DFT results

Within PBEsol, the band of the antisymmetric N-C stretch of CH3 bonded to N (mixed with the rock of CH3 bonded to N; one mode per cell) at the reacting site after the step O-Hf(C5H5)(NMe2)2* → O-HfH(C5H5)(NMe2)* + MeN=CH2 (earlier: HfCp(NMe2)3 binds at O-H and loses NMe2 as HNMe2) on low-cristobalite SiO2(101) (single-silanol coverage: 4.9 nm⁻²) (computational cell 1.6 nm² in area) (remark: such values missed their lab check in r2SCAN+rVV10; the product may have lower forms) is found to have an ω_harm of 1171 cm^-1. Within r²SCAN+rVV10, the band of the antisymmetric deformation of SiH3 bonded to O (the lower in wavenumber of 2 such; one mode per cell) at the reacting site before the step O-SiH3* + H2O → O-SiH2(OH)* + H2 (earlier: SiH3(NiPr2) binds at O-H and loses NiPr2 as HNiPr2) on amorphous InGaZnO4 with a surface OH density of 6.9 nm⁻² (computational cell 1.2 nm² in area) (remark: such values missed their lab check in r2SCAN+rVV10; one small patch, and a learned potential made the glass) is found to have an ω_harm of 937 cm^-1 and a ν̃_harm with H replaced by ²H of 679 cm^-1. Within PBEsol, the band of the Si-N stretch of NH2 bonded to Si (mixed with the motion of the slab's own bonds; rock of NH2 bonded to Si; 8 modes per cell) at the reacting site after the step N-H* + MoCl5 → N-MoCl4* + HCl on β-Si3N4(0001) with 6.0 NH2 and 6.0 NH per nm² (1.5 nm² cell) (remark: such values missed their lab check in r2SCAN+rVV10; other bonds also changed, which the equation doesn't show; the product may have lower forms) is found to have a harmonic vibrational frequency (intensity-weighted average) of 864 cm^-1. Si on Al's site next to interstitial H in θ-Al2O3 [C2/m] (charge 0, C1 symmetry, local vibrational mode: the 3rd highest of 3, a bend or wag of H across its bonds to Si and Al) was studied in HSE06 at r²SCAN's lattice, where its harmonic vibrational wavenumber equals 1313 cm^-1.